At the r²SCAN level, PdSe (P63/mmc) shows a D_calc of 8.355 g/cm^3, an average nearest-neighbor distance ⟨dNN⟩ of 2.645 angstrom, a cell parameter a of 3.834 angstrom, a unit-cell parameter c of 5.790 angstrom and a ⟨d⟩ from the Se site to its 6 NNs of 2.645 angstrom. When PdSe (P42/m) is measured, the density is 7.8 g/cm³.
According to PBEsol, HfZr2VN4 (Cm) (+1.5% uniaxial strain along [100]) has a cell parameter a of 5.540 angstrom, a lattice constant b of 3.145 angstrom, a unit-cell parameter c of 10.27 angstrom, a D_calc of 8.837 g/cm^3, an average nearest-neighbor distance ⟨dNN⟩ of 2.199 angstrom and a shortest center-to-vertex distance in the N coordination polyhedron of 2.123 angstrom.
According to PBEsol, VSnS₃Se (#46) (biaxial ε∥ = -2%, (001) plane) has a longest Se–neighbour distance in the first coordination sphere of 2.944 angstrom and an ε⊥ (normal to the (001) plane) of 0.907 %.
At the vdW-DF level, Ti₃Co₂Ni (#15) shows an electronic DOS in a window of about ±0.4 eV centered on the Fermi energy of 0.754 states/eV per atom.
According to HSE06, W3Pd2 (I4/mmm) (+2% biaxial strain in the (110) plane) has a theoretical Eg of 0.0 eV.
According to PBEsol, Fe₃Sn (#194) (parallel spin configuration) has a theoretical Eg of 0.0 eV.
At the DD-RSH-CAM level, C₈H₂₄In₂N₂ (#14) shows a theoretical smallest valence-to-conduction band gap at the same k-point of 7.793 eV.
At the PBEsol level, Ti₄W₅ (#139) (under uniaxial strain of +3.6% in the [100] direction) shows a volume of 16 A^3/atom.
At the PET-OMat-S (machine-learned potential) level, Pd6NiBi (P4/mmm) shows an elastic constant C44 of 49.36 GPa, a ν_VRH of 0.386, an isotropic aggregate VP of 3.973 km/s, an isotropic aggregate VS of 1.715 km/s and an elastic-constant Debye temperature TD of 229.0 K.
According to HSE12s, CsCl-type CoSi (#221) has a volume of 10 A^3/atom.
At the PET-OMat-S (machine-learned potential) level, Hf6Bi2As (P-62m) shows a compression modulus of 105 GPa.
At the LDA level, ordered La₂Ti₀.₅Zr₀.₅O₅ (#38) shows a theoretical Eg of 3.2 eV.
At the DD-RSH-CAM level, C₂Cl₄N₃P (#63) (under 0.5 GPa pressure) shows a theoretical smallest valence-to-conduction band gap at the same k-point of 7.156 eV.
At the LDA level, RuFeCoGa (#111) (remark: doubtful: it includes the strain energy of another functional's geometry) shows a total energy with respect to the F4̄3m-ordered phase of -7.731 meV per atom.
At the PET-OMat-S (machine-learned potential) level, ZrNb₃WN₅ (#44) shows a frequency of the lowest Γ-point optical mode (negative values denote imaginary frequencies) of -154.7 cm^-1.
According to r²SCAN, LaPdGa (#187) has a cell parameter a of 4.468 angstrom, a unit-cell parameter c of 3.998 angstrom, a D_calc of 7.570 g/cm^3 and an average nearest-neighbor distance ⟨dNN⟩ of 2.807 angstrom.